First-principles data

HSE06-D3(BJ)//r2SCAN+rVV10 predicts that the ligand transfer F* + AlCl(CH3)2 → CH3* + AlFCl(CH3), which hands CH3 to a top Hf atom (originally bonded to 5 F and 3 O; already with 1 CH3 in place of as many F) on fluorinated monoclinic HfO2(-111), with 18.3 F per nm² (1.31 nm² cell) (remark: r2SCAN+rVV10 missed its lab check on barriers; a higher saddle may lie on the way; a lower path may exist; a surface atom is also pulled from its site; the barrier may be largely the molecule's release from another site; the starting surface has a lower form; the surface is metastable, as it has a lower form) has an energy of the transition state relative to the isolated reactants of -0.26 eV. r2SCAN on r2SCAN+rVV10 geometries predicts that a surface O atom (bonded to H and Si, and to Si of the adsorbate; donating an H bond to O; 0.1 Å below the adsorbate-free surface's top heavy atom) beside intact adsorbed SiH2 on silanol-terminated α-quartz SiO2(0001) slab (geminal SiOH: 9.7 nm⁻²) (coverage 0.70 per nm²) has a ground-state partial charge on O from Bader analysis of -1.58 e and an O Bader charge (core-hole state, incl. hole charge) of -0.95 e. HSE06 on r2SCAN geometries predicts that an O atom (bonded to 4 In at 2.07 to 2.36 Å) in non-crystalline In–Ga–Zn oxide with [In]:[Ga]:[Zn] = 4:1:1 (defect-free, quenched sample 5) (remark: such values missed their lab check; a learned potential made the glass) has a ¹⁷O quadrupole coupling C_Q (eQV_zz/h) of 2.87 MHz. HSE06+D3(BJ) gives an O vacancy near the interface of amorphous HfO2 on single-layer WSe2 (2.0 Å into the amorphous HfO2 from interface 1, at a site bonded to 3 Hf, Fermi level at the VBM of monolayer WSe2, against O2 molecules) (remark: one site in one model; the defect moves or rebonds away from this site; includes a wider rearrangement of the stack; a lower structure may be missing; not checked against measurements) a ΔHf (q = +2) of 3.02 eV. RPBE//rev-vdW-DF2 gives cyclo[C(O)CHCHCHCHCH]_ad → CHCHCHCHCHCO_ad on the (100) surface of Rh (remark: not checked against measurements) an energy change of the surface reaction, each species adsorbed on its own of 0.36 eV. RPBE gives Si at the Σ11(113)[1-10] STGB in bcc W (1.0 solute atoms per nm²) (remark: the same calculation in r2SCAN missed its lab check) a min. E_seg, E(most stable segregation site) − E(most stable site in bulk W) of -1.71 eV. r2SCAN+rVV10 gives the band of the C-C stretch of CH bonded to two C and Hf (the lower in wavenumber of 2 such; one mode per cell) at the reacting site after the step N-H* + HfCp(NMe2)3 → N-Hf(C5H5)(NMe2)2* + HNMe2 on β-Si3N4(0001) surface terminated with 6.0 NH2 and 6.0 NH per nm² (1.5 nm² cell) (remark: the product may have lower forms) a mean length of the bonds involved in the stretch of 1.415 Å and a Cartesian IFC between the bonded atoms in the bond direction of 29.2 eV/Å². LDA gives anion-substituted WZ Al0.75Sc0.25N ([P] = 2.08% of anions) (stress-free, one quasi-random Al36Sc12PN47 cell, uniform polarization reversal through the layered hexagonal structure) (remark: not checked against measurements) a polarization reversal barrier of 111.3 meV per formula unit, a ΔE between final and initial polarization states, E_final − E_initial, with dopants kept on their original sites of 12.9 meV per formula unit and a Ps along c (ΔP/2) of 113.0 μC cm⁻². rev-vdW-DF2 predicts that an ordered monolayer of the phosphonic acid C12H27O3P (R-PO(OH)2 → RPO3* + H2, R = dodecyl) on Ir(111) (clean surface) (4.49 molecules per nm², 2 per cell) has a total number of gauche linkages in the tails of 0 per cell, a number of adsorbate–surface bonds averaged over the molecules of 3 per molecule and a mean bond length between adsorbate O and surface Ir of 2.06 Å. RPBE on r2SCAN geometries gives dissolved Cd in RuTi in Pm-3m (rich limits set by the pure elements or spontaneous vacancies, ignoring other compounds) (remark: the same calculation in r2SCAN missed its lab check; this route is in doubt) an equilibrium activation energy Q for diffusion via Ru vacancies in the Ru-rich limit, measured from its lowest-energy site of 8.22 eV and an equilibrium Ea for Ru-vacancy-assisted diffusion from the ground-state site, Ti-rich of 4.70 eV. r2SCAN on HSE06 geometries predicts that an osmium atom occupying a zirconium lattice site in monoclinic ZrO2 in P21/c (charge +1, spin 3/2, about C1 symmetry, nucleus: O with 1 Os at 1.94 Å and 2 Zr at 2.12 to 2.13 Å, 1.94 Å from the atom with the most spin) has a CQ(¹⁷O) of -3.91 MHz and a site spin magnetisation (Voronoi-cell integration) of 0.117 electrons. LAK on r2SCAN geometries gives an O atom (bonded to 2 In and 1 Ga; to 1 In and 2 Ga without the defect; 3.20 Å from the defect) at an O vacancy holding one H (charge -1; as H on metal; the missing O was bonded to 3 Ga; nearest metals Ga at 1.6 Å, Ga at 2.1 Å, Ga at 2.9 Å, In at 3.1 Å and In at 3.4 Å) in amorphous In-Ga oxide (In:Ga = 1:2) (remark: such values missed their lab check; a learned potential made the glass; metals trap two of the electrons, and in HSE06 such forms are almost never as stable as charge +1; includes a lasting rearrangement of the glass; the sign means little, as η is near 1) a ¹⁷O quadrupole coupling C_Q (eQV_zz/h) of -4.78 MHz. r²SCAN predicts that an In atom (bonded to 6 O at 2.10 to 2.25 Å) in amorphous In-Ga-Zn oxide (In:Ga:Zn = 2:1:3) (defect-free, quenched sample 5) (remark: such values missed their lab check, which had only other elements; a learned potential made the glass) has a C_Q(¹¹⁵In) of 124 MHz and a ηQ of 0.77. r2SCAN+rVV10//rev-vdW-DF2 predicts that the bond-breaking step CH3CH(CH3)OH* → CH3CH(CH3)O* + hydrogen adatom on ruthenium (0001) with a preadsorbed CH2CHCH2 density of 2.9 nm⁻² (1.02 nm² cell) (remark: the same calculation in rev-vdW-DF2 missed its lab check on clean surfaces' barriers; any barrier to entering the layer is left out) has an ETS − E(gas-phase reactant) of -0.36 eV. GGA-PBEsol gives the band of the bend of CH bonded to two C (the 9th highest in wavenumber of 9 such; one mode per cell) at the reacting site after the step O-H* + SiPh(OMe)3 → O-SiPh(OMe)2* + MeOH on hydroxylated (0001) surface of α-Al2O3 at a bridging OH coverage of 15.3 nm⁻² (1.4 nm² cell) (remark: not checked against measurements; the product may have lower forms) an IR intensity per cell from the dynamic dipole normal to the surface of 32 km/mol. G0W0@ωB97X-D3(BJ)//ωB97X-D3(BJ) gives gaseous Ga(NEtMe)3 (name: tris(ethylmethylamido)gallium) (remark: not checked against measurements) a binding energy of occupied level 20 counted down from the HOMO, degenerate levels counted once of 23.7 eV, a binding energy of occupied level 21 counted down from the HOMO, degenerate levels counted once of 25.2 eV, a binding energy of occupied level 22 counted down from the HOMO, degenerate levels counted once of 25.3 eV and a binding energy of occupied level 23 counted down from the HOMO, degenerate levels counted once of 27.3 eV. r²SCAN gives an O atom (bonded to 3 In and 1 Ga at 1.94 to 2.38 Å) in amorphous indium gallium oxide with an atomic In:Ga ratio of 3:1 (defect-free, quenched sample 5) (remark: such values missed their lab check; a learned potential made the glass) a ¹⁷O quadrupole coupling C_Q (eQV_zz/h) of -1.98 MHz and a ηQ of 0.21. HSE06 on r2SCAN geometries gives a Ga atom (bonded to 4 O; 3.23 Å from the defect) at an O vacancy holding one H (charge -1; as H on metal; the missing O was bonded to 3 Ga; nearest metals Ga at 1.6 Å, Ga at 1.7 Å, Ga at 2.2 Å, Ga at 3.2 Å and Ga at 3.3 Å) in amorphous gallium zinc oxide with an atomic Ga:Zn ratio of 5:1 (remark: such values missed their lab check; a learned potential made the glass; metals trap two of the electrons; the sign means little, as η is near 1) a C_Q(⁷¹Ga) of -21.7 MHz. r²SCAN predicts that Sb on Al's site at the Sb core of the 90° Shockley partial in AlSb in F-43m (Burgers vector 1/6⟨112⟩, line along ⟨110⟩, glide plane (111), core structure: glide set, with the double-period reconstruction, one defect per 17.5 Å of line) (remark: this method missed its lab check in Si; includes the potential of a charged line, which depends on the cell) has a binding energy to the dislocation (positive = attractive) at a Fermi level 0.31 eV above the VBM of 0.57 eV and a binding energy to the dislocation (positive = attractive) at a Fermi level 0.77 eV above the VBM of 1.58 eV. PBEsol on rescaled r2SCAN geometries predicts that Ar trapped at a vacancy of Al in CoAl in Pm-3m (Ar next to 8 Co and 6 Al, including the vacancy's formation, Ar taken from Ar gas, removed Al referred to the pure element) (remark: not checked against measurements; run without spin, though r2SCAN would give the crystal moments) has a solution energy without ZPE correction of 9.23 eV and an E_sol incl. r2SCAN ZPE of 9.27 eV. HSE06 on r2SCAN geometries gives an O atom (bonded to 3 Ga; 3.08 Å from the defect) at an O vacancy holding one H (charge -1; as H on metal; the missing O was bonded to 4 Ga; nearest metals Ga at 1.4 Å, Ga at 1.8 Å, Ga at 2.3 Å, Ga at 2.5 Å and Ga at 3.3 Å) in amorphous indium gallium oxide with an atomic In:Ga ratio of 1:5 (remark: such values missed their lab check; a learned potential made the glass; it may ionize in a larger cell; metals trap two of the electrons, and in HSE06 such forms are almost never as stable as charge +1) a ¹⁷O quadrupole coupling C_Q (eQV_zz/h) of 5.39 MHz. rev-vdW-DF2 gives the dissociation of adsorbed SiClF2 into adsorbed SiClF and adsorbed F on the Si-terminated (021) surface of ZrSi2 (c < a < b setting) (remark: not checked against measurements) an energy change of the surface reaction, each species adsorbed on its own of -0.07 eV. PBEsol ΔSCF on r2SCAN geometries gives a potassium atom occupying a gallium lattice site in wurtzite GaN in P63mc (charge -2, atom: N with 3 Ga at 1.85 to 1.86 Å and 1 K at 2.41 Å, 2.4 Å from the defect) (remark: such values missed their lab check) a change in nitrogen 1s binding energy from its perfect-crystal value of -2.01 eV. r²SCAN predicts that an O atom (bonded to 2 In and 2 Ga at 1.88 to 2.49 Å) in non-crystalline In–Ga–Zn oxide with [In]:[Ga]:[Zn] = 3:2:1 (defect-free, quenched sample 3) (remark: such values missed their lab check; a learned potential made the glass) has a ¹⁷O quadrupole coupling C_Q (eQV_zz/h) of 5.08 MHz and a ηQ of 0.53.